Simulation summary

chalcopyrite lithium indium telluride (I-42d, No. 122) by HSE → calculated direct band gap 2.260 eV [measured: band gap = 1.5 eV (tetragonal, direct)]
Br2ICl (C2/m, No. 12), -1.5% biaxial strain in the (001) plane by DFT-LDA → calculated direct band gap 1.190 eV